| Crystal | Case | Theory | Remark | Result |
|---|---|---|---|---|
| the reaction MoO(N(CH3)2)* → MoO* + N(CH3)2* on Mo(321) | - | optB88-vdW//rev-vdW-DF2 | the same calculation in rev-vdW-DF2 missed its lab check | ETS − EIS, with the adsorbed reactant as initial state 0.63 eV |
| H2O* dissociation to OH* and H* on the Mo/N termination of β-Mo2N(001) | - | RPBE//rev-vdW-DF2 | - | ETS − EIS, with the adsorbed reactant as initial state 0.66 eV; saddle-point energy with respect to the gaseous reactant 0.31 eV |
| CH3C(O)O* dissociation to CH3CO* + O* at the (211) surface of iridium | - | RPBE//rev-vdW-DF2 | - | ETS − EIS, with the adsorbed reactant as initial state 1.57 eV |
| CH3CHNHCH3* dissociation to CH3CNHCH3* + H* at the (0001) surface of ruthenium | - | rev-vdW-DF2 | this method missed its lab check | ETS − EIS, with the adsorbed reactant as initial state 0.30 eV |
| reaction Rh(CH3C(O)CHC(CH2)O)(acac)* → Rh(acac)* + CH3C(O)CHC(CH2)O* on Rh(111) precovered with 2.5 I per nm² | 1.57 nm² cell, acac: acetylacetonate | rev-vdW-DF2 | this method missed its lab check on clean surfaces' barriers; DFT didn't follow the whole path | ETS − EIS, with the adsorbed reactant as initial state 1.38 eV; Ea,rev (from separately adsorbed products) 0.90 eV |
| surface reaction CH3C(CH)CH_ads → CH3CCH_ads + CH_ads at the Al/Ni-terminated (110) surface of NiAl | - | optB88-vdW//rev-vdW-DF2 | the same calculation in rev-vdW-DF2 missed its lab check | ETS − EIS, with the adsorbed reactant as initial state 1.08 eV |
| reaction Al(C2H5)* → Al* + C2H5* on Al-terminated θ-CuAl2(001) | - | rev-vdW-DF2 | this method missed its lab check | ETS − EIS, with the adsorbed reactant as initial state 0.32 eV |
| the reaction CNH2* → NH2* + C* on Si-terminated C54-TiSi2(111) | - | optB88-vdW//rev-vdW-DF2 | the same calculation in rev-vdW-DF2 missed its lab check | ETS − EIS, with the adsorbed reactant as initial state 0.46 eV |
| the reaction Ru(Cp)* → Ru* + (Cp)* on Ru/Si-terminated CsCl-type RuSi(110) | - | RPBE//rev-vdW-DF2 | - | ETS − EIS, with the adsorbed reactant as initial state 2.21 eV |
| the reaction HCN* → CN* + H* on Si-terminated PtSi(011) (axes b < a < c) | - | rev-vdW-DF2 | this method missed its lab check; the saddle is mainly another motion than the bond's breaking | ETS − EIS, with the adsorbed reactant as initial state 0.80 eV; saddle-point energy with respect to the gaseous reactant -0.36 eV |
| the reaction Ti(NH3)Br2* → Ti(NH3)Br* + Br* on N/Ti-terminated TiN(100) | - | r²SCAN+rVV10//rev-vdW-DF2 | the same calculation in rev-vdW-DF2 missed its lab check; the top lies below the separated reactants or products | ETS − EIS, with the adsorbed reactant as initial state 0.80 eV |
| CCN(ads) → CN(ads) + C(ads) on mixed-terminated (Al/Sc) Al3Sc(111) | - | optB88-vdW//rev-vdW-DF2 | the same calculation in rev-vdW-DF2 missed its lab check | ETS − EIS, with the adsorbed reactant as initial state 1.46 eV |
| breakdown of CH3NCH(O)O already adsorbed on copper (111) into CH3N* and HCOO* | - | RPBE//rev-vdW-DF2 | - | ETS − EIS, with the adsorbed reactant as initial state 0.31 eV |
| CH2C(ads) → CH2(ads) + C(ads) on mixed-terminated (Al/Rh) RhAl(110) | - | rev-vdW-DF2 | this method missed its lab check | ETS − EIS, with the adsorbed reactant as initial state 2.19 eV |
| scission of SiHCl2* into SiCl2* and H* on Si-terminated MnP-type RhSi(011) (cell axes ordered b < a < c) | - | RPBE//rev-vdW-DF2 | - | ETS − EIS, with the adsorbed reactant as initial state 0.33 eV |
| surface reaction CH2CHC_ads → CH2_ads + CHC_ads at the Co/Si-terminated (100) surface of CoSi | - | RPBE//rev-vdW-DF2 | - | ETS − EIS, with the adsorbed reactant as initial state 1.53 eV |